Calculations on the gas-phase ligand exchange HfF4 + GeH4 → HfHF3 + GeH3F with ωB97X-D3(BJ) yield a distance between the Hf and F atoms of the reacting bond in the first reactant of 1.90 Å, a Mayer bond order in reactant 1 of the Hf–F bond involved in the reaction of 0.98, a Hirshfeld atomic charge on hafnium in reactant 1 of 1.07 e, a d(Ge–H) of the reacting bond in the second reactant of 1.53 Å, a MBO(Ge–H) for the reacting bond in the second reactant of 0.96 and a q(Ge) (Hirshfeld, second reactant) of 0.24 e. With ωB97X-D3(BJ), we obtain for the gas-phase formation of Hf(OH)3F and HF from Hf(OH)2F2 and H2O by protonolysis a distance between the Hf and F atoms of the reacting bond in the first reactant of 1.92 Å, a Mayer bond order in reactant 1 of the Hf–F bond involved in the reaction of 0.94, a Hirshfeld atomic charge on hafnium in reactant 1 of 0.96 e, a d(H–O) of the reacting bond in the second reactant of 0.96 Å and a MBO(H–O) for the reacting bond in the second reactant of 1.00. With ωB97X-D3(BJ), we obtain for the entrance-channel complex of the gas-phase HfF4 + SiCl3 → HfF3 + SiCl3F abstraction (spin doublet) a Hf–F distance (bond broken in the reaction) of 1.94 Å, a MBO(Hf–F) for the bond broken during the reaction of 0.85, a d(Si–F) for the bond formed by the reaction of 2.78 Å and a Mayer bond order of the Si–F bond formed in the reaction of 0.06. Calculations on the transition state for the gas-phase ligand-exchange reaction HfF4 + SiCl4 → HfClF3 + SiCl3F (singlet pathway) with ωB97X-D3(BJ) yield a length of the breaking Hf–F bond of 2.23 Å, a Mayer bond order of the breaking Hf–F bond of 0.32, a length of the breaking Si–Cl bond of 2.30 Å, a Mayer bond order of the breaking Si–Cl bond of 0.74, a bond-forming Hf···Cl distance of 2.59 Å and a Hf–Cl Mayer bond order (forming bond) of 0.50.